Computed values

Cu2SnTe3 (space group Cc), Cc order by EV93 -> computed band gap 0.00 eV
FrCs3H4O4 (space group P1, #1), P1 atomic arrangement with 40% mixed pairs by PET-MAD-S 1.6 (machine-learned potential) -> atomic volume 18.8 Å³/atom
Mo2NbVSe8 (space group Pmm2, #25) by HSE06+D3(BJ) -> DOS within ~0.4 eV of E_F 0.197 states/eV per atom, spin polarization around the Fermi energy -25.92 %, largest local magnetic moment (spin contribution) 1.137 μ_B
CsCl-type TiAu, P = 7.5 GPa by PBEsol+DMFT -> highest long-lived on-site d-electron moment in the paramagnetic (PM) phase 0.549 μ_B, maximum equal-time d-shell moment 1.734 μ_B, quasiparticle mass enhancement 1/Z 1.466
σ-Ta2Al, +1.2% biaxial strain parallel to (110) by PET-OMAD-S (machine-learned potential) -> atomic volume 17.0 Å³/atom
Pd8Mn (space group I4/mmm, #139) by DFT-LDA -> net magnetization 0.52 μ_B/atom
PbS (space group I4/mmm, #139) by DFT (PBEsol) -> ΔE_f -0.57 eV/atom [measured: PbS (Fm-3m): formation enthalpy = -100.4 kJ/mol, or -0.5203 eV/atom (298 K)]
RbKSc2S4 (space group P-6m2, #187) by DFT-LDA -> hole effective mass (harmonic mean over directions) 0.534 m0
ScOF (space group R-3m, #166) by SevenNet-0 (machine-learned potential) -> single-crystal elastic constant C44 95.33 GPa, Poisson's ratio (Hill) 0.304, polycrystalline longitudinal sound velocity 7.242 km/s, transverse acoustic velocity v_T in polycrystalline form 3.845 km/s, Debye temperature derived from elastic moduli 572.0 K
TiPd (space group P4/nmm, #129) by MS2 -> DOS within ~0.2 eV of E_F 1.110 states/eV per atom, mean Fermi velocity ⟨v_F⟩ 2.537 10⁵ m/s
Ce2NiGe (space group P21/m, #11) by MACE-MPA-0 (machine-learned potential) (remark: without LO-TO splitting) -> highest Γ-point phonon frequency 173 1/cm
MnNiSn (space group Cmcm, #63) by PET-OMat-S (machine-learned potential) -> bulk modulus 100 GPa